Simulation summary

At the HSE06 level, monoclinic Ge2 Si1 Sn1 (Pm, #6) shows a volume of 25.0 Å³ per atom. According to mBEEF, trigonal As1 Au1 Sb1 (P3m1, #156) has a volume of 21.3 Å³ per atom.